Simulation summary

Calculations on the reaction [C6H5FN]* + MoCl5 → Cl* + [C6H5FN]MoCl4* at a full inhibitor layer of FC6H4NH2 (bound by FC6H4NH2 → C6H5NF* + ½ H2; 2.7 per nm²) on bare W(110) (1.48 nm² cell) with rev-vdW-DF2//r2SCAN+rVV10 (remark: not checked against measurements) yield a reaction energy from the separated reactants to the adsorbed products of -1.53 eV.
Calculations on the reaction MoO2Br2 → MoOBr2* + O* on bare cubic TaN(100), distorted (1.54 nm² cell) with r2SCAN+rVV10 (remark: not checked against measurements; a structure isn't fully relaxed; other bonds change too; the ideal slab's distortion is peculiar to this cell; the product is barely a minimum) yield a reaction energy from the separated reactants to the adsorbed products of -5.53 eV.
With r2SCAN+rVV10, we obtain for the reaction Hf(OtBu)4 → Hf(OtBu)3* + OtBu* (Hf(OtBu)4 = tetrakis(tert-butoxo)hafnium) on clean TiN (100) facet (in-plane cell area 1.78 nm²) (remark: not checked against measurements) a reaction energy from the separated reactants to the adsorbed products of -2.67 eV.
Calculations on the reaction Co(CO)3(NO) → Co(CO)2(NO)* + CO* on bare Ru(0001) (1.01 nm² cell) with rev-vdW-DF2//r2SCAN+rVV10 (remark: not checked against measurements) yield a reaction energy from the separated reactants to the adsorbed products, with the surface annealed of -3.64 eV.
Calculations on the reaction Ru(tmm)(CO)3 → Ru(CO)3* + tmm* (Ru(tmm)(CO)3 = tricarbonyl(trimethylenemethane)ruthenium) at a full inhibitor layer of p-toluidine (bound by toluidine → C7H8N* + ½ H2; 4.0 per nm²), less one molecule per cell, on Cu(111) (clean surface) (in-plane cell area 1.48 nm²) with optB88-vdW//r2SCAN+rVV10 (remark: not checked against measurements; the inhibitors move aside, over an unknown barrier) yield a reaction energy from the separated reactants to the adsorbed products of 0.04 eV.
Calculations on the reaction O-H* + InCp → O-In* + CpH (InCp = (cyclopentadienyl)indium) on amorphous HfO2 with 6.7 OH per nm² (1.19 nm² cell) with r2SCAN+rVV10 (remark: not checked against measurements; one patch of a glass that a learned potential made) yield a reaction energy from the separated reactants to the adsorbed products of -0.66 eV, an overall reaction energy, separated reactants to separated products of -0.19 eV and a gaseous product desorption energy of 0.48 eV.
Calculations on the reaction Hf(NMe2)4 → HfC8H24N4(H2)* (in which the surface's O-H bond parts, with what it took from the surface in brackets; Hf(NMe2)4 = tetrakis(dimethylamido)hafnium) at a full inhibitor layer of butylphosphonic acid (bound by BuPO3H2 + OH* → PC4H10O3* + H2O; 1.4 per nm²), less one molecule per cell, on amorphous WO3 with 4.1 OH per nm² (a model of tungsten's native oxide) (1.46 nm² cell) with rev-vdW-DF2//r2SCAN+rVV10 (remark: not checked against measurements; one patch of a glass that a learned potential made) yield a reaction energy from the separated reactants to the adsorbed products of -3.76 eV.
With HSE06-D3(BJ)//r2SCAN+rVV10, we obtain for the reaction O-H* + HfCl4 → O-HfCl3* + HCl at a full inhibitor layer of phenylphosphonic acid (bound by PhPO3H2 + OH* → PC6H6O3* + H2O; 3.4 per nm²) on amorphous SiO2 with 4.1 OH per nm² (1.45 nm² cell) (remark: not checked against measurements; a surface atom is drawn up, over an unknown barrier; one patch of a glass that a learned potential made; the slab has a lower form) an overall reaction energy, separated reactants to separated products of -0.62 eV.
With HSE06-D3(BJ)//r2SCAN+rVV10, we obtain for the reaction O-H* + Ru(cymene)(chd) → O-Ru(chd)(cymene·H)* (Ru(cymene)(chd) = (1,3-cyclohexadiene)(p-cymene)ruthenium) on wurtzite CoO(0001) with 5.7 bridging OH per nm² (a model of cobalt's native oxide) (1.40 nm² cell) (remark: not checked against measurements) a reaction energy from the separated reactants to the adsorbed products of 0.28 eV.
Calculations on the reaction AlCl3 → AlCl* + Cl* + Cl* at a full inhibitor layer of (dimethylamino)trimethylsilane (bound by SiMe3(NMe2) → SiC5H14N* + ½ H2; 2.0 per nm²), less one molecule per cell, on Mo(110) (clean surface) (in-plane cell area 1.54 nm²) with optB88-vdW//r2SCAN+rVV10 (remark: not checked against measurements) yield a reaction energy from the separated reactants to the adsorbed products of -3.30 eV.
With optB88-vdW//r2SCAN+rVV10, we obtain for the reaction Si3H8 → SiH(SiH3)2* + H* (with one of the surface's OH pulled off it and onto the Si in the product's settled form, so that the unit has no bond to the surface) on amorphous Al2O3 film surface with an areal OH density of 7.2/nm² (in-plane cell area 1.11 nm²) (remark: not checked against measurements; a product has no bond to the surface, and might desorb; one patch of a glass that a learned potential made; the slab has a lower form) a reaction energy from the separated reactants to the adsorbed products, with the surface annealed of -0.35 eV.
Calculations on the reaction HfCpCl3 → Hf(C5H5)Cl2* + Cl* (HfCpCl3 = trichloro(cyclopentadienyl)hafnium) on disordered RuO2 layer on Ru(0001), with 3.8 OH per nm² (a model of ruthenium's native oxide) (in-plane cell area 1.57 nm²) with optB88-vdW//r2SCAN+rVV10 (remark: not checked against measurements; its electronic state is in doubt; one patch of a glass that a learned potential made) yield a reaction energy from the separated reactants to the adsorbed products, with the surface annealed of -2.14 eV.
With optB88-vdW//r2SCAN+rVV10, we obtain for the reaction N-H* + Rh(acac)3 → N-Rh(acac)2* + Hacac (Rh(acac)3 = tris(acetylacetonato)rhodium) on amorphous Si3N4 with 4.3 NH2 and 4.3 NH per nm² (2.33 nm² cell) (remark: not checked against measurements; its edge-sharing tetrahedra may be unusually reactive; one patch of a glass that a learned potential made; the slab has a lower form) a reaction energy from the separated reactants to the adsorbed products of -0.40 eV, an overall reaction energy, separated reactants to separated products of 0.91 eV and a gaseous product desorption energy of 1.31 eV.
With r2SCAN+rVV10, we obtain for the reaction Hf(MeCp)2Me2 → C14H19Hf* + H* (by C-H scission; Hf(MeCp)2Me2 = dimethylbis(methylcyclopentadienyl)hafnium) on amorphous MoO3 with an OH density of 4.1 nm⁻², as a model of native Mo oxide (in-plane cell area 1.46 nm²) (remark: not checked against measurements; one patch of a glass that a learned potential made) a reaction energy from the separated reactants to the adsorbed products of -1.06 eV.
With HSE06-D3(BJ)//r2SCAN+rVV10, we obtain for the reaction Si-H* + RuO4 → Si-(RuO4·H)* on Si(110):H with one Si–H bond per top-layer atom (in-plane cell area 1.25 nm²) (remark: not checked against measurements) a reaction energy from the separated reactants to the adsorbed products of -3.67 eV.